Simulation summary

crystal; symmetry; functional; E_form [eV/atom]
NbIr5Al4; P4/mmm; DFT-r2SCAN; -0.99
BaMnO2At; Cmcm; r2SCAN+U+rVV10; -2.23
Ti2NbGe6; C222; DFT-r2SCAN; -0.37
RbYNiCl6; P312; r2SCAN+U+rVV10; -2.00
LiIn2S3Br; R-3m; DFT-r2SCAN; -1.01
Ca3PdZn2; Pnma; DFT-r2SCAN; -0.42
HfPdPt6; P4/mmm; DFT-r2SCAN; -0.61
SrAg3Pd4O12; Im-3; DFT-r2SCAN; -0.68
NbV2WMo5; Cmc21; DFT-r2SCAN; -0.08
Pd4Sn3; I4/mmm; DFT-r2SCAN; -0.39
Sr2ZnIn3; Pmm2; DFT-r2SCAN; -0.50
La3TlC; Pm-3m; DFT-r2SCAN; -0.42
Ba2Ag2TeSF2; P4mm; DFT-r2SCAN; -2.22
BaPd2InAl; P4/nmm; DFT-r2SCAN; -0.70
ThPu2F11; Ibam; r2SCAN+U; -4.14
K2CaI4; Pbam; r2SCAN+rVV10; -1.76
Rb4P2O7; P63/mmc; DFT-r2SCAN; -2.41
Ag3PS3; C2/c; DFT-r2SCAN; -0.20
La2Pd4CuSn3; P-4m2; DFT-r2SCAN; -0.76
In4SbTe3; I4/mmm; r2SCAN+rVV10; -0.34
LaPdAl11; C2/m; DFT-r2SCAN; -0.28
KPb2MoF8; P2/m; r2SCAN+U; -2.71
Cs2NpI2Br4; I4/mmm; r2SCAN+U; -1.78
Rb3Bi2Br9; P21/c; r2SCAN+rVV10; -1.37